DFT (r2SCAN) run on amorphous Sn₀.₄₆Zn₀.₂₂In₀.₁₆W₀.₁₆O₁.₈₆ (remark: a learned potential made the glass) finished: static relative permittivity εr = 15.532
DFT (r2SCAN) run on amorphous SiH (atomic ratio Si:H = 75:25, mass density 1.947 g cm⁻³) (remark: a learned potential made the glass) finished: static relative permittivity εr = 10.764
DFT (r2SCAN) run on amorphous H40C35Si25 at 1.999 g/cm³ (remark: a learned potential made the glass) finished: static relative permittivity εr = 6.617
DFT (r2SCAN) run on amorphous Hf₀.₃₅Al₀.₂₃Si₀.₂₂Zr₀.₂O₁.₈₈₅ (remark: a learned potential made the glass) finished: static relative permittivity εr = 12.542
DFT (r2SCAN) run on amorphous Zn₀.₅₂Ga₀.₄₈O₁.₂₄ (remark: a learned potential made the glass) finished: static relative permittivity εr = 12.631
DFT (r2SCAN) run on amorphous Zn₀.₄Ga₀.₃₆Al₀.₂₄O₁.₃ (remark: a learned potential made the glass) finished: static relative permittivity εr = 10.918
DFT (r2SCAN) run on amorphous In₀.₃Al₀.₂₈Sn₀.₂₄Zn₀.₁₈O₁.₅₃ (remark: a learned potential made the glass) finished: static relative permittivity εr = 13.917
DFT (r2SCAN) run on a-SiO2-TiO2 (molar ratio 90:10) (remark: a learned potential made the glass) finished: static relative permittivity εr = 4.292